{"compound": "originally bare MgO(100) in which 5.7 O per nm² were replaced by 2 Br apiece", "system": "reaction O(surface) + 2 HBr(g) → 2 Br(surface) + H2O(g), 1.41 nm² cell", "method": "rev-vdW-DF2//r2SCAN+rVV10", "remark": "not checked against measurements; a rebuilt layer, which a real surface needn't reach", "mean reaction energy (from 2.8 per nm² up to this coverage) [eV]": -0.64}
{"compound": "Tm-doped m-Hf0.5Zr0.5O2 (P21/c), 6.25 cat% Tm, with 1.56% compensating O vacancies", "system": "stress-free, one quasi-random Hf15Zr15Tm2O63 cell", "method": "HSE06 on r2SCAN+rVV10 geometries", "remark": "not checked against measurements; 4f levels left out", "calculated band gap (counting any defect levels) [eV]": 5.20}
{"compound": "amorphous LaAlO3", "system": "reaction La-O + HBr → La-Br + H-O of one molecule with one La-O bond, mean over 3 typical bonds", "method": "PBE0-D3(BJ) on r2SCAN+rVV10 geometries", "remark": "the same calculation in r2SCAN+rVV10 missed its lab check on reaction energies; a learned potential made the glass; the search is unsure in glasses with a metal; at some sites the attacked bond doesn't fully break; at some sites it includes a lasting rearrangement of the glass", "reaction energy (from the free gas and the empty glass, negative if favourable) [eV]": 0.25}
{"compound": "amorphous In-Ga-Zn oxide (In:Ga:Zn = 3:1:1)", "system": "In atom (bonded to 6 O at 2.11 to 2.30 Å), defect-free, quenched sample 7", "method": "r2SCAN", "remark": "such values missed their lab check, which had only other elements; a learned potential made the glass", "quadrupole coupling C_Q of ¹¹⁵In [MHz]": 185, "field-gradient asymmetry η": 0.65}
{"compound": "amorphous In-Zn oxide (In:Zn = 2:1)", "system": "O atom (neighbours In at 2.07 Å (which has 5 O), In at 2.13 Å (5 O), In at 2.17 Å (5 O), In at 2.42 Å (6 O); 3.99 Å from the defect) at an O vacancy (charge +2; the missing O was bonded to 2 In and 1 Zn; nearest metals Zn at 1.5 Å, In at 2.1 Å, Zn at 2.7 Å, In at 2.9 Å and Zn at 3.1 Å)", "method": "LAK ΔSCF on r2SCAN geometries", "remark": "not checked against measurements; a learned potential made the glass; without the cell's charged background, about 0.2 eV higher per unit of positive charge", "core-level O 1s binding-energy shift (relative to its element's mean in the defect-free film) [eV]": -0.21}
{"compound": "antiparallel bilayer CdI2-type ZnBr2 on GaSe, AbbA AcB stacking", "system": "sites lettered from the bottom, anions in capitals, strained to a common lattice", "method": "optB86b-vdW", "remark": "not checked against measurements; sensitive to the choice of valence shells", "energy relative to AbbA BaC stacking [meV per unit cell]": 61.03, "interlayer spacing between the facing atomic planes [Å]": 3.827}
{"compound": "hydroxylated monoclinic HfO2(-111), with 2.3 terminal OH and 2.3 bridging OH per nm²", "system": "band of the antisymmetric Hf-O stretch of O bonded to three Hf (mixed with the antisymmetric Hf-O stretch of O bonded to two Hf; skeletal bend at Hf bonded to seven O; one mode per cell) at the reacting site after the step (O)2HfCl2* + H2O → (O)2HfCl(OH)* + HCl (earlier: HfCl4 binds at O-H and loses Cl as HCl, then the grafted group loses Cl as HCl to another O-H), 1.3 nm² cell", "method": "r2SCAN+rVV10", "remark": "not checked against measurements; the product may have lower forms", "infrared intensity (per cell, field normal to the surface) [km/mol]": 220}
{"compound": "manganese at the symmetric [1-10] tilt boundary Σ3 (112) of fcc rhodium", "system": "substituting for Rh, 2.83 solute atoms per nm²", "method": "r2SCAN + Landauer transport", "remark": "this method missed its lab check on pure metals' clean boundaries; the solute hardly binds there; the solute's site lies off the boundary plane; what a magnetic solute adds depends strongly on the functional; may not be converged", "specific resistance added to the clean boundary's [fΩ m²]": 0.11, "specific resistance [fΩ m²]": 0.478, "mean electron reflection probability [%]": 52.5, "Landauer conductance per area [×10¹⁵ S/m²]": 1.099}
{"compound": "an O vacancy near the interface of SiO2 on the polar faces of Al0.25Ga0.75N", "system": "4.1 Å into the amorphous SiO2 from interface 2, the N face, (000-1), of Al0.25Ga0.75N against SiO2, at a site bonded to 2 Si, Fermi level at the VBM of Al0.25Ga0.75N, against O2 molecules", "method": "HISS", "remark": "one site in one model; not checked against measurements", "formation energy (charge +2) [eV]": 2.06, "formation energy (charge +1) [eV]": 3.75, "formation energy (charge 0) [eV]": 5.23}
{"compound": "ScAl7N8", "space_group": "Cm", "system": "Pd on Al's site, an ordered alloy, on the 2a site with 4 N neighbours at a mean 1.91 Å", "method": "DD-RSH-CAM", "remark": "less sure for a partly filled d or f shell", "transition level above valence band (-1/-2) [eV]": 3.65, "transition level below conduction band (-1/-2) [eV]": 2.35, "transition level above valence band (-2/-3) [eV]": 4.99, "transition level below conduction band (-2/-3) [eV]": 1.02}
{"compound": "Cl at the (21-31) twin boundary in hcp Ru", "system": "substituting for Ru 1.3 Å from the boundary plane, one solute atom per 0.93 nm²", "method": "r2SCAN", "remark": "this method missed its lab check", "segregation energy from a substitutional site in bulk Ru (negative if bound) [eV]": -1.74}
{"compound": "hydroxylated wurtzite ZnO(0001), with 5.6 bridging OH per nm²", "system": "reaction O-H* + SnCl4 → O-SnCl3* + HCl (first ligand exchange), 1.08 nm² cell", "method": "RPBE//r2SCAN+rVV10", "remark": "r2SCAN+rVV10 missed its lab check on barriers; other bonds change too; the polar slab has an unscreened field", "activation barrier (from an intermediate) [eV]": 1.38, "transition-state energy (relative to the separated reactants) [eV]": -0.24, "reverse barrier (from an intermediate) [eV]": 0.91, "overall barrier (largest rise from any state to a later one, desorption included) [eV]": 1.43}
{"compound": "MoI4 adsorbed on (112)-oriented, Si-terminated tetragonal MoSi2 after prior adsorption of 7.3 H atoms/nm²", "system": "1.24 nm² cell", "method": "rev-vdW-DF2", "remark": "the surface itself rearranges; the layer rearranges into a higher form than its reference, and a lower one may exist; it may split as it lands", "shortest bond from adsorbate Mo to surface Si [Å]": 2.39, "shortest bond from adsorbate Mo to surface Mo [Å]": 3.27, "shortest bond from adsorbate I to surface Si [Å]": 2.64, "longest Mo-I bond length within the adsorbate [Å]": 2.94}
{"compound": "α-cristobalite SiO2(101) surface with 4.9 single silanols/nm²", "system": "etch step (*O)SiF3 + HCl(g) + NH3(g) → *OH + NH3(g) + SiClF3(g) (HCl breaking the last Si-O back bond, with NH3 as the proton's relay; once the site has reacted with 2 HF), 1.63 nm² cell", "method": "RPBE//r2SCAN+rVV10", "remark": "r2SCAN+rVV10 missed its lab check on barriers; a higher saddle may lie on the way; the saddle covers only a later part of the step; the saddle covers only part of the step", "reverse barrier (from the adsorbed products) [eV]": 0.82}
{"compound": "the reaction Al(CH3)2Cl* → Al(CH3)2* + Cl* on Al-terminated θ-CuAl2(001) precovered with 2.2 dmap per nm²", "system": "1.83 nm² cell, dmap: 1-dimethylamino-2-propoxide", "method": "harmonic transition-state theory on optB88-vdW//rev-vdW-DF2", "remark": "the same calculation in rev-vdW-DF2 missed its lab check on clean surfaces' barriers; the surface itself rearranges; getting through the layer probably has a higher barrier; may be too fast, as any rise to the separated fragments isn't counted", "log10 of the forward rate constant in s⁻¹ (200 °C)": 8.5, "log10 of the forward rate constant in s⁻¹ (300 °C)": 9.1, "log10 of the forward rate constant in s⁻¹ (400 °C)": 9.5, "log10 of the reaction probability per collision from the gas (300 °C, if the layer doesn't block it)": 0.0}
{"compound": "the reactant complex of the gas-phase protolysis VOCl3 + (CH3)2NNH2 → VO(CH3N(CH3)NH)Cl2 + HCl", "system": "singlet", "method": "ωB97X-D3(BJ)", "V-Cl distance (bond that the reaction breaks) [Å]": 2.21, "V-Cl Mayer bond order (bond that the reaction breaks)": 0.97, "H-N distance (bond that the reaction breaks) [Å]": 1.02, "H-N Mayer bond order (bond that the reaction breaks)": 0.97, "V-N distance (bond that the reaction forms) [Å]": 2.27, "V-N Mayer bond order (bond that the reaction forms)": 0.51}